DFT results

We ran MACE-MPA-0 (machine-learned potential) on PdPtAs₄ in #2 (1/1 superlattice) and found that its incompressibility is 99 GPa. When LaCeCu2Sn2 in P-6m2 (2 + 2 superlattice) is calculated with SevenNet-0 (machine-learned potential), the incompressibility is 61 GPa. We ran Stillinger-Weber (force field) on Cd₃HgSe₂Te₂ in #156 and found that its incompressibility is 47 GPa. When Pd₂Fe₂CoPtNi₂ in #47 (1/1 superlattice) is calculated with EAM (force field), the incompressibility is 169 GPa.